{"formula": "MnP-type PdSn", "case": "(101) face", "xc": "r2SCAN", "remark": "on (101), next to Pd and Sn", "E_ads(dissociated H2, adjacent fragments, r2SCAN) [eV]": 0.24}
{"formula": "MgFe2O6", "sg": "P-31m", "xc": "r2SCAN", "net magnetic moment μ [μ_B/atom]": 0.00}